First-principles data

At the r2SCAN level, CoAuCuBi3 (P-3m1) (at 1.5 GPa) shows a calculated Eg of 0.0 eV. At the HSE12 level, SnPb2STe2 (Imm2) shows a calculated Eg of 0.7 eV. According to DD-r2SCANH, C16H10ZnN4S4 (C2, #5) has a calculated Eg of 4.8 eV. According to HSE12s, the Fe-Ga-Mg compound Fe6GaMg (P4/mmm, #123) (remark: doubtful: it relaxed to a cell whose proportions differ from the given one's by over 8%) has a calculated Eg of 0.0 eV. According to WC, melilite-type Ba2CuGe2O7 (remark: doubtful: the run may have ended in a false, metastable or unconverged electronic or spin state) has a calculated Eg of 0.0 eV. At the r2SCAN level, NaAg2AlF6 (Fm-3m) (at 6 GPa) shows a calculated Eg of 2.7 eV. At the DD-RSH-CAM level, C6H9BrN2S2 (C2/c) shows a calculated Eg of 5.3 eV. At the HSE06+D3 level, C6H4FNO2 (P-1, #2) (at 1.5 GPa) shows a calculated Eg of 4.7 eV. According to HSE06@PBE, α-cristobalite O2Si (P41212, #92) has a calculated Eg of 7.4 eV. Experiment gives O2Si (phase not stated) a band gap of 9.0 eV (indirect). At the HSE06 level, MgCd5S2Te4 (P3m1) shows a calculated Eg of 1.1 eV. According to HSE06, Zn2GaAl (Pmma) has a calculated Eg of 0.0 eV. According to HSE06, the thallium vanadium fluoride TlVF6 (R-3, #148) has a calculated Eg of 2.9 eV. At the PBEsol level, okayamalite (B2Ca2O7Si) shows a calculated Eg of 5.8 eV. At the PBEsol+D3(BJ) level, C18H10Cl2As2O4 (P21/c) shows a calculated Eg of 0.0 eV. According to HSE06, the Ti-Nb-Ni-Al compound TiNbNiAl5 (P2, #3) has a calculated Eg of 0.0 eV. According to r2SCAN, ClEuH (P4/nmm, #129) (+1% uniaxial strain along [110]) has a calculated Eg of 0.5 eV. According to PBE0@PBE, a two-dimensional (2D) nanosheet of tungsten molybdenum oxide WMoO6 (+2% biaxial strain in its plane) has a calculated Eg of 4.0 eV. According to HSE06, Pt6Cu8SnPb (P-1) (-1.5% biaxial strain in the (001) plane, other dimensions held) has a calculated Eg of 0.0 eV. According to HSE06, the iron germanide Fe13Ge3 (Pm-3m, #221) (+1.5% uniaxial strain along [110], other dimensions held) has a calculated Eg of 0.0 eV. According to HISS, the Mn-Au compound MnAu5 (Cmmm, #65) has a calculated Eg of 0.0 eV. According to PBEsol, Ga8P7Sb (I-42m, #121) (+1.6% biaxial strain in the (001) plane) has a calculated Eg of 1.0 eV. According to AM05, the calcium titanium oxide Ca4Ti3O10 (I4/mmm, #139) has a calculated Eg of 1.8 eV. At the HSE06 level, YPd2Mg3 (P6/mmm) (on the lattice of YNi2Mg3) shows a calculated Eg of 0.0 eV. According to PBEsol+DMFT, Co2Ga2IrMn2Pd (P-4m2, #115) (at 2 GPa) has a calculated Eg of 0.0 eV.